DFT results

rev-vdW-DF2 run on 4-layer WS2 with AbA CaC AcA CbC stacking, site order: bottom to top, uppercase = anion (remark: not checked against measurements) finished: spacing between the facing atomic planes of layers 1 and 2 (from the bottom) = 3.052 Å, spacing between the facing atomic planes of layers 2 and 3 (from the bottom) = 3.055 Å, spacing between the facing atomic planes of layers 3 and 4 (from the bottom) = 3.052 Å